DFT results

[PET-OMat-S (machine-learned potential)] HfZrSn4S12, 2D sheet: mixing enthalpy ΔH_mix with respect to HfSn2S6 and ZrSn2S6 in the same 2D structure = -0.024 meV per atom